DFT results

[harmonic transition-state theory on optB88-vdW//rev-vdW-DF2] reaction Al(C2H5)2(MeCp)* → Al(C2H5)2* + (MeCp)* on Al-terminated D023-ZrAl3(110) (remark: the same calculation in rev-vdW-DF2 missed its lab check on barriers; a reactant or product has no intact minimum): base-10 logarithm of the forward reaction rate constant in s⁻¹ at 200 °C = 10.1, base-10 logarithm of the forward reaction rate constant in s⁻¹ at 300 °C = 10.5, base-10 logarithm of the forward reaction rate constant in s⁻¹ at 400 °C = 10.8, log10 of the reaction probability per gas-surface collision at 300 °C = 0.0
[HSE06-D3(BJ)//r²SCAN+rVV10] hydroxylated bixbyite In2O3(111), with 3.4 bridging OH per nm², reaction O-H* + SiH2Cl2 → O-SiH2Cl* + HCl (first ligand exchange), 1.78 nm² cell (remark: r2SCAN+rVV10 missed its lab check on barriers; a higher saddle may lie on the way; other bonds change too; the saddle covers only part of the step): largest energy rise from any state to any later state along the reaction coordinate, including product desorption = 1.08 eV
[HSE06 on r²SCAN geometries] amorphous InZnO_x (In/Zn = 1/3), Zn atom (bonded to 5 O; to 4 O without the defect; 2.68 Å from the defect) at interstitial H (charge -1; as a hydroxyl; nearest metals Zn at 2.4 Å, Zn at 2.7 Å, Zn at 2.7 Å, In at 2.8 Å and In at 2.9 Å) (remark: such values missed their lab check; a learned potential made the glass; it may ionize in a larger cell; metals trap two of the electrons, and in HSE06 such forms are almost never as stable as charge +1; includes a lasting rearrangement of the glass): ⁶⁷Zn quadrupolar coupling constant C_Q = 21.4 MHz
[r²SCAN+rVV10] Cl-terminated Si0.5Ge0.5(100)-(2×1) (one Cl per dimer atom), surface Cl atom (bonded to Si of the adsorbate; 3.5 Å above the adsorbate-free surface's top heavy atom) beside reacted SiH2I2 (split into ClH2ISi (with Cl from the slab, with no bond to the surface) and I (on Ge)), surface coverage 0.82 nm⁻² (remark: one random arrangement of the alloy; other products may be lower): Cl(surface)-Si(adsorbate) bond distance = 2.05 Å